DFT results

Within r²SCAN, PdZn2Al6 (space group Immm) is found to have a single-crystal elastic constant C44 of 68.3 GPa, a single-crystal elastic constant C55 of 34.7 GPa and a single-crystal elastic constant C66 of 66.8 GPa.
monoclinic CuAl (space group Cm) was studied in r²SCAN, where its intraband plasma frequency equals 5.62 eV, its RMS Fermi velocity equals 8.43 ×10⁵ m/s, its product of resistivity and mean free path equals 14.6 ×10⁻¹⁶ Ω m², its minimum unscreened plasma frequency equals 5.58 eV, its largest principal value of ω_p equals 5.67 eV and its best-axis ρλ equals 13.6 ×10⁻¹⁶ Ω m².